{"compound": "Y2ZrC3 (yttrium zirconium carbide)", "space_group": "P-3m1", "method": "MACE-MPA-0 (machine-learned potential)", "second-order elastic constant C44 [GPa]": 79.81, "polycrystalline Poisson's ratio ν (Hill average)": 0.257, "polycrystalline longitudinal elastic wave velocity v_l [km s⁻¹]": 6.640, "transverse sound velocity v_t of the polycrystalline aggregate [km s⁻¹]": 3.799, "Debye temperature (elastic) [K]": 506.2}
{"compound": "intermetallic TaTiNbMo5", "space_group": "I4mm", "method": "PET-OMat-S (machine-learned potential)", "second-order elastic constant C44 [GPa]": 43.50, "polycrystalline Poisson's ratio ν (Hill average)": 0.374, "polycrystalline longitudinal elastic wave velocity v_l [km s⁻¹]": 5.325, "transverse sound velocity v_t of the polycrystalline aggregate [km s⁻¹]": 2.390, "Debye temperature (elastic) [K]": 316.3}
{"compound": "Fe5Co2Pd", "space_group": "R3m", "method": "MACE-MPA-0 (machine-learned potential)", "second-order elastic constant C44 [GPa]": 63.01, "polycrystalline Poisson's ratio ν (Hill average)": 0.323, "polycrystalline longitudinal elastic wave velocity v_l [km s⁻¹]": 5.679, "transverse sound velocity v_t of the polycrystalline aggregate [km s⁻¹]": 2.906, "Debye temperature (elastic) [K]": 420.1}
{"compound": "VRu4Ge3 (vanadium ruthenium germanide)", "space_group": "I4/mmm", "method": "PET-OMat-S (machine-learned potential)", "second-order elastic constant C44 [GPa]": 59.39, "polycrystalline Poisson's ratio ν (Hill average)": 0.346, "polycrystalline longitudinal elastic wave velocity v_l [km s⁻¹]": 5.547, "transverse sound velocity v_t of the polycrystalline aggregate [km s⁻¹]": 2.692, "Debye temperature (elastic) [K]": 374.8}
{"compound": "Rb3VSeTe3", "space_group": "R3m", "system": "keeping the Rb3NbSeTe3 lattice", "method": "DFT-PBEsol", "second-order elastic constant C44 [GPa]": 4.66}
{"compound": "Mn2Ti3GaS8", "space_group": "R-3m", "system": "on the lattice of Mn2Cr3GaS8", "method": "DFT-r2SCAN", "remark": "doubtful", "second-order elastic constant C44 [GPa]": 20.21, "polycrystalline Poisson's ratio ν (Hill average)": 0.377, "polycrystalline longitudinal elastic wave velocity v_l [km s⁻¹]": 5.851, "transverse sound velocity v_t of the polycrystalline aggregate [km s⁻¹]": 2.599, "Debye temperature (elastic) [K]": 329.0}
{"compound": "RuPtP (ruthenium platinum phosphide)", "space_group": "F-43m", "method": "DFT-PBEsol", "second-order elastic constant C44 [GPa]": 61.42, "polycrystalline Poisson's ratio ν (Hill average)": 0.328, "polycrystalline longitudinal elastic wave velocity v_l [km s⁻¹]": 5.575, "transverse sound velocity v_t of the polycrystalline aggregate [km s⁻¹]": 2.820, "Debye temperature (elastic) [K]": 387.8}
{"compound": "intermetallic Sc4PtPd2Zn", "space_group": "R-3m", "method": "MACE-MPA-0 (machine-learned potential)", "second-order elastic constant C44 [GPa]": 34.20, "polycrystalline Poisson's ratio ν (Hill average)": 0.321, "polycrystalline longitudinal elastic wave velocity v_l [km s⁻¹]": 4.431, "transverse sound velocity v_t of the polycrystalline aggregate [km s⁻¹]": 2.275, "Debye temperature (elastic) [K]": 288.4}
{"compound": "MgHg2ZnSe4 (magnesium mercury zinc selenide)", "space_group": "R3m", "method": "PET-OMat-S (machine-learned potential)", "second-order elastic constant C44 [GPa]": 15.06, "polycrystalline Poisson's ratio ν (Hill average)": 0.334, "polycrystalline longitudinal elastic wave velocity v_l [km s⁻¹]": 3.356, "transverse sound velocity v_t of the polycrystalline aggregate [km s⁻¹]": 1.676, "Debye temperature (elastic) [K]": 184.5}
{"compound": "WBO4", "space_group": "I-4", "method": "PET-OMat-S (machine-learned potential)", "remark": "doubtful: it relaxed to a cell whose proportions differ from the given one's by over 8%", "second-order elastic constant C44 [GPa]": 11.65, "polycrystalline Poisson's ratio ν (Hill average)": 0.149, "polycrystalline longitudinal elastic wave velocity v_l [km s⁻¹]": 3.088, "transverse sound velocity v_t of the polycrystalline aggregate [km s⁻¹]": 1.982, "Debye temperature (elastic) [K]": 258.7}
{"compound": "intermetallic BaMg2Ni3", "space_group": "P4/mmm", "method": "PET-OMat-S (machine-learned potential)", "second-order elastic constant C44 [GPa]": 14.51, "polycrystalline Poisson's ratio ν (Hill average)": 0.406}
{"compound": "MgHgPb2P4 (magnesium mercury lead phosphide)", "space_group": "I-4", "method": "DFT-r2SCAN", "second-order elastic constant C44 [GPa]": 35.38, "polycrystalline Poisson's ratio ν (Hill average)": 0.301, "polycrystalline longitudinal elastic wave velocity v_l [km s⁻¹]": 3.892, "transverse sound velocity v_t of the polycrystalline aggregate [km s⁻¹]": 2.077, "Debye temperature (elastic) [K]": 231.2}